Calculated properties

Sr5IrAg (space group C2/c) | r2SCAN meta-GGA | ωp 1.72 eV | √⟨v_F²⟩ 2.91 ×10⁵ m/s | ρλ 53.7 ×10⁻¹⁶ Ω m² | min. plasma freq. 1.53 eV | max. plasma freq. 1.91 eV | ρ × λ (best axis) 44.6 ×10⁻¹⁶ Ω m²
KH2C10O8S4 (space group P-1) | r2SCAN meta-GGA | ωp 1.00 eV | √⟨v_F²⟩ 2.34 ×10⁵ m/s | ρλ 114 ×10⁻¹⁶ Ω m² | min. plasma freq. 0.02 eV | max. plasma freq. 1.73 eV | ρ × λ (best axis) 38.3 ×10⁻¹⁶ Ω m²
antiperovskite Ti3TlN | r2SCAN meta-GGA | ωp 1.13 eV | √⟨v_F²⟩ 1.54 ×10⁵ m/s | ρλ 66.1 ×10⁻¹⁶ Ω m²
La4Ni2Cu (space group Cc) | r2SCAN meta-GGA | ωp 1.78 eV | √⟨v_F²⟩ 1.94 ×10⁵ m/s | ρλ 32.3 ×10⁻¹⁶ Ω m² | min. plasma freq. 1.72 eV | max. plasma freq. 1.84 eV | ρ × λ (best axis) 30.0 ×10⁻¹⁶ Ω m²
SrRhAsF (space group P4/nmm) | r2SCAN meta-GGA | ωp 3.32 eV | √⟨v_F²⟩ 4.98 ×10⁵ m/s | ρλ 22.9 ×10⁻¹⁶ Ω m² | min. plasma freq. 0.15 eV | max. plasma freq. 4.07 eV | ρ × λ (best axis) 15.3 ×10⁻¹⁶ Ω m²
Y6GaS5 (space group C2/m) | r2SCAN meta-GGA | ωp 4.28 eV | √⟨v_F²⟩ 6.95 ×10⁵ m/s | ρλ 19.1 ×10⁻¹⁶ Ω m² | min. plasma freq. 4.16 eV | max. plasma freq. 4.45 eV | ρ × λ (best axis) 18.3 ×10⁻¹⁶ Ω m²
RhIn4 (space group P4/mmm) | r2SCAN meta-GGA | ωp 6.26 eV | √⟨v_F²⟩ 8.19 ×10⁵ m/s | ρλ 11.5 ×10⁻¹⁶ Ω m² | min. plasma freq. 6.09 eV | max. plasma freq. 6.35 eV | ρ × λ (best axis) 11.2 ×10⁻¹⁶ Ω m²
MnPd15Au4 (space group P4/mmm) | r2SCAN meta-GGA | ωp 5.19 eV | √⟨v_F²⟩ 4.13 ×10⁵ m/s | ρλ 9.75 ×10⁻¹⁶ Ω m² | min. plasma freq. 4.92 eV | max. plasma freq. 5.31 eV | ρ × λ (best axis) 9.32 ×10⁻¹⁶ Ω m²